Computed values

polar orthorhombic ZrO2, Ba_{Zr}, 1/16 substitution by DFT-HSE06 → calculated widest DOS gap near the Fermi level E_F 5.327 eV, calculated energy gap between occupied and unoccupied states 5.327 eV [measured: undoped ZrO2 (phase not stated): band gap = 5.8 eV (indirect)]
monoclinic Ba4GeTeI2 (space group P2/m, monoclinic), Sb_{Ge}, 1/4 substitution by DFT-HSE06 → calculated widest DOS gap near the Fermi level E_F 0.411 eV, calculated energy gap between occupied and unoccupied states 0.000 eV